First-principles data

When TiNa2RbCsTe4 (P2) is calculated with DFT-HSE06 (remark: doubtful: it includes the strain energy of another functional's geometry), the energy of mixing from Cs2Na2TiTe4 and Rb2Na2TiTe4 in the C222 structure is -1.578 meV/atom.